First-principles data

Calculations on a H interstitial neighboring B replacing Ge in zinc-blende SiGe (an ordered alloy, charge -1, spin 1/2, about C3v symmetry, nucleus: H with 1 B at 1.32 Å and 1 Si at 1.75 Å, part of the defect, 1.75 Å from the atom with the most spin) with PBEsol on HSE06 geometries (remark: this charge is never the stable one; probably depends on the cell's size) yield a ¹H isotropic hyperfine coupling constant of -7.49 MHz, a ¹H dipolar hyperfine coupling T (A∥ = a_iso + 2T) of 9.07 MHz and a spin density integrated over the atom's Voronoi cell of 0.050 electrons.
Calculations on a H interstitial neighboring Mg replacing Al in α-aluminium oxide [R-3c] (charge +2, spin 1, about C1 symmetry, nucleus: H with 1 O at 0.99 Å, part of the defect, 2.9 Å from the atom with the most spin) with PBEsol on HSE06 geometries yield a ¹H isotropic hyperfine coupling constant of -0.41 MHz, a ¹H dipolar hyperfine coupling T (A∥ = a_iso + 2T) of 1.68 MHz and a spin density integrated over the atom's Voronoi cell of 0.001 electrons.
Calculations on a H interstitial in rutile titania [P4_2/mnm] (charge 0, spin 1/2, about C1 symmetry, nucleus: H with 1 O at 0.98 Å and 1 Ti at 2.39 Å, part of the defect, 2.5 Å from the atom with the most spin) with HSE yield a ¹H isotropic hyperfine coupling constant of -0.12 MHz, a ¹H dipolar hyperfine coupling T (A∥ = a_iso + 2T) of 3.73 MHz and a spin density integrated over the atom's Voronoi cell of 0.002 electrons.
With PBEsol on HSE06 geometries, we obtain for a H interstitial neighboring a vacancy on the In sublattice in c-indium sesquioxide (charge -1, spin 1/2, on the In site with 6 O at a mean 2.19 Å, about C1 symmetry, nucleus: H with 1 O at 0.98 Å, part of the defect, 3.6 Å from the atom with the most spin) (remark: this charge is never the stable one) a ¹H isotropic hyperfine coupling constant of -0.04 MHz, a ¹H dipolar hyperfine coupling T (A∥ = a_iso + 2T) of 1.22 MHz and a spin density integrated over the atom's Voronoi cell of -0.001 electrons.
With r²SCAN on HSE06 geometries, we obtain for a H interstitial neighboring F replacing O in hafnium zirconate [Pc] (polar orthorhombic phase, Hf and Zr in alternate (001) planes, charge +1, spin 1/2, on the O site with 1 Hf and 2 Zr at a mean 2.11 Å, about C1 symmetry, nucleus: H with 1 O at 0.97 Å, 1 Zr at 2.44 Å and 1 Hf at 2.47 Å, part of the defect, 4.82 Å from the atom with the most spin) (remark: this charge is never the stable one) a ¹H isotropic hyperfine coupling constant of 0.09 MHz, a ¹H dipolar hyperfine coupling T (A∥ = a_iso + 2T) of 0.51 MHz and a spin density integrated over the atom's Voronoi cell of 0.000 electrons.
Calculations on a H interstitial neighboring Al replacing Hf in baddeleyite-type hafnium dioxide (charge +1, spin 1/2, about C1 symmetry, nucleus: H with 1 O at 0.97 Å, part of the defect, 3.09 Å from the atom with the most spin) with PBEsol on HSE06 geometries (remark: a lower, rearranged state exists) yield a ¹H isotropic hyperfine coupling constant of -0.59 MHz, a ¹H dipolar hyperfine coupling T (A∥ = a_iso + 2T) of 1.59 MHz and a spin density integrated over the atom's Voronoi cell of 0.001 electrons.
With DD-PBE0 on HSE06 geometries, we obtain for a H interstitial in α-quartz silicon dioxide (charge 0, spin 1/2, about C2 symmetry, nucleus: H with 6 O at 2.31 to 2.42 Å and 2 Si at 2.47 Å, part of the defect and with the most spin) (remark: this charge is never the stable one) a ¹H isotropic hyperfine coupling constant of 1460 MHz, a ¹H dipolar hyperfine coupling T (A∥ = a_iso + 2T) of 2.41 MHz and a spin density integrated over the atom's Voronoi cell of 0.841 electrons.
With HSE, we obtain for a H interstitial neighboring substitutional N in cubic diamond (carbon) (charge +1, spin 1/2, about C3v symmetry, nucleus: H with 1 N at 1.07 Å and 1 C at 1.20 Å, part of the defect, 1.2 Å from the atom with the most spin) a ¹H isotropic hyperfine coupling constant of -26.1 MHz, a ¹H dipolar hyperfine coupling T (A∥ = a_iso + 2T) of 73.4 MHz, a spin density integrated over the atom's Voronoi cell of 0.131 electrons, a local s-channel spin population (PAW-sphere projection) of -0.001 electrons and a spin-up minus spin-down p occupation in the atom's PAW sphere of 0.056 electrons.
Calculations on a H interstitial neighboring a H interstitial in sinoite (disilicon dinitride oxide) (charge +1, spin 1/2, about C1 symmetry, nucleus: H with 1 H at 1.52 Å, part of the defect and with the most spin) with r²SCAN on HSE06 geometries (remark: this charge is never the stable one) yield a ¹H isotropic hyperfine coupling constant of 1350 MHz, a ¹H dipolar hyperfine coupling T (A∥ = a_iso + 2T) of 4.17 MHz and a spin density integrated over the atom's Voronoi cell of 0.734 electrons.
With r²SCAN on HSE06 geometries, we obtain for a H interstitial in zinc-blende gallium(III) phosphide (charge 0, spin 1/2, about C3v symmetry, nucleus: H with 1 P at 1.50 Å, part of the defect, 4.13 Å from the atom with the most spin) (remark: this charge is never the stable one) a ¹H isotropic hyperfine coupling constant of 428 MHz, a ¹H dipolar hyperfine coupling T (A∥ = a_iso + 2T) of 0.94 MHz and a spin density integrated over the atom's Voronoi cell of 0.199 electrons.
Calculations on a H interstitial neighboring a vacancy on the As sublattice in zinc-blende gallium(III) arsenide [F-43m] (charge +1, spin 1/2, about Cs symmetry, nucleus: H with 1 Ga at 1.60 Å, part of the defect, 2.79 Å from the atom with the most spin) with DD-PBE0 on HSE06 geometries (remark: this charge is never the stable one) yield a ¹H isotropic hyperfine coupling constant of 23.1 MHz, a ¹H dipolar hyperfine coupling T (A∥ = a_iso + 2T) of 4.83 MHz and a spin density integrated over the atom's Voronoi cell of 0.091 electrons.
Calculations on a H interstitial neighboring P replacing Si in β-trisilicon tetranitride (charge -1, spin 1/2, about C1 symmetry, nucleus: H with 1 N at 1.02 Å, part of the defect, 2.65 Å from the atom with the most spin) with r²SCAN on HSE06 geometries (remark: this charge is never the stable one) yield a ¹H isotropic hyperfine coupling constant of 0.13 MHz, a ¹H dipolar hyperfine coupling T (A∥ = a_iso + 2T) of 2.17 MHz and a spin density integrated over the atom's Voronoi cell of 0.002 electrons.